DFT results

Compound	Symmetry	System	Functional	Remark	Result
WFe3	Pm-3m, No. 221	-	r²SCAN	-	density of states within about 0.4 eV of the Fermi level 0.693 states/eV per atom; spin polarisation near the Fermi level -51.78 %; largest spin moment on one atom 1.698 μB
RuCoAl	Cmcm	-	PET-OMat-S (machine-learned potential)	-	shear modulus (Hill average) 60.38 GPa; Young's modulus (Hill average) 163.1 GPa; Poisson's ratio (Hill average) 0.351; longitudinal speed of sound in a polycrystal 5.748 km/s; transverse speed of sound in a polycrystal 2.756 km/s; elastic Debye temperature 392.2 K
WAlO4	P21/c	(001) surface, 10.0 Å film	HSE	doubtful	theoretical band gap 0.28 eV
BiRh2MgO6	R3, No. 146	Rh_Bi^{0}, periodic cell with 40 atoms	HSEsol	doubtful: the average over energy may be far from the value at the Fermi level itself, and can even change the other way	density of states within about 0.4 eV of the Fermi level 0.186 states/eV per atom
TiAl7	C2/m	neutral Ti interstitial, 32-atom cell	GGA-PBEsol	-	density of states within about 0.4 eV of the Fermi level 0.506 states/eV per atom
PbZrF6	-	(110) film, about 9 Å thick, with H for the outermost F	WC	-	ionization energy 6.01 eV
In8NiSc2	P4/mmm, No. 123	Va_Sc^{0}, 33-atom host supercell, chemical potentials taken from the elemental phases	r2SCAN+rVV10	-	formation energy 1.62 eV
GaIn6N2As5	R3m, No. 160	Ga_i^{0}, periodic cell with 42 atoms	GGA-PBEsol	-	density of states within about 0.4 eV of the Fermi level 0.129 states/eV per atom
BaCaCu2Si2	P-3m1	(11-20) surface, 6.1 Å film	vdW-DF3-opt1	doubtful: it includes the strain energy of another functional's geometry	surface energy 1.07 J/m²
Fe2Sb3	R-3c, No. 167	(10-11) surface, 7.8 Å thick layer	HISS	-	theoretical band gap 0.00 eV
Al2B2N3As	Cm, No. 8	(010) surface, 4.0 Å thick layer	optB88-vdW	doubtful: a label or description may not fit the structure that was computed	ionization energy 4.55 eV
AlRbS2	Ama2, No. 40	(110) surface, 13.1 Å thick layer	DFT-LDA	-	electron affinity 2.98 eV
L12 PtNi3	Pm-3m	-	WC	-	density of states within about 0.2 eV of the Fermi level 1.573 states/eV per atom; mean Fermi velocity 2.625 10⁵ m/s; spin polarisation near the Fermi level -66.12 %; largest spin moment on one atom 0.711 μB
MnCO3	P2/c, No. 13	Sn_C, sublattice concentration 1/6	GGA-PBEsol	not the ground state	net spin moment of the cell 30 μB; largest spin moment on one atom 4.240 μB
AuAl	Pnma	(010) surface, 5.3 Å film	HSE	-	work function 4.16 eV
BaGa	I4/mmm	(100) surface, 11.0 Å film	rVV10+SOC	doubtful: it includes the strain energy of another functional's geometry	surface energy 0.75 J/m²
CuNi3Y2	P63/mmc, No. 194	(10-10) surface, 4.4 Å thick layer	r²SCAN	-	surface energy 1.32 J/m²
Y3TaPd12	P4/mmm	neutral Pd vacancy (site 2 of 5), 32-atom cell	SOGGA	-	density of states within about 0.4 eV of the Fermi level 0.320 states/eV per atom
Ag4Zr	Immm, No. 71	-	vdW-DF-cx	-	theoretical band gap 0.00 eV
AgBO2	I-42d, No. 122	(110) surface, 11.5 Å thick layer	r²SCAN	-	mean distance to the nearest neighbour 1.677 Å; distance between the film's outermost nuclei 10.79 Å; shortest distance between two atoms 1.341 Å
CsPbI3	Cmcm	-	HSE12s	-	theoretical smallest direct gap 3.113 eV
B3NPAs	Cm, No. 8	(010) surface, 7.4 Å thick layer	GGA-PBEsol	-	electron affinity 4.45 eV
PuSb	Fm-3m, No. 225	(001) surface, 12.3 Å thick layer	HSE12	-	work function 4.31 eV
Li2MgTiO4	I-4m2	(100) surface, 8.1 Å film	HSEsol	-	electron affinity 2.04 eV
Sn6Rh4La	I-42m, No. 121	-	HSE	-	theoretical band gap 0.00 eV
In4Ga3P6As	Cm	neutral In vacancy (site 2 of 4), 42-atom cell	GGA-PBEsol	-	largest spin moment on one atom 0.190 μB
Ti6Cr2C3N5	P1	P substituting for N (site 4 of 5), 1 in 10	GGA-PBEsol	-	lattice constant a 3.018 Å; lattice constant b 6.699 Å; lattice constant c 7.961 Å; mean distance from the doped site to its 6 nearest neighbours 2.291 Å; change in volume per atom 3.883 %
CoCrB	Fmmm, No. 69	Va_B^{0}, periodic cell with 36 atoms	r²SCAN	doubtful	density of states within about 0.4 eV of the Fermi level 0.693 states/eV per atom; spin polarisation near the Fermi level -12.55 %; net spin moment of the cell 17.61 μB; largest spin moment on one atom 1.527 μB
In2Al2PSb3	Cm	(010) surface, 6.6 Å film	HSEsol	-	theoretical smallest direct gap 0.856 eV
CrCu8	I4/mmm	-	r2SCAN+rVV10	-	volume 11.7 Å³ per atom
Ta7Mo	R-3m	(11-20) surface, 11.5 Å film	r²SCAN	-	mean distance to the nearest neighbour 2.746 Å; distance between the film's outermost nuclei 9.149 Å; shortest distance between two atoms 2.702 Å
CrV	Imma, No. 74	(110) surface, 4.7 Å thick layer	DFT-LDA	doubtful: it includes the strain energy of another functional's geometry	surface energy 3.71 J/m²